Formula; System; Theory; Remark; Result
amorphous oxide with a metal composition of In:Ga:Zn = 5:1:6; "Zn atom (neighbours O at 1.93, 1.96, 1.97 and 2.01 Å; nearest metal Zn at 2.73 Å), defect-free, quenched sample 1"; LAK ΔSCF on r²SCAN geometries; "not checked against measurements; a learned potential made the glass"; core-level Zn 2p binding-energy shift (relative to its element's mean in the defect-free film) -0.18 eV
(100) face of bare copper; ordered monolayer of the carboxylic acid C13H26O2 (R-COOH → RCOO* + ½ H2, R = dodecyl), 3.94 molecules per nm², 1 per cell; rev-vdW-DF2; this kind of calculation missed its lab check; monolayer thickness (from the uncoated surface's top atom to the molecules', not counting H) 12.6 Å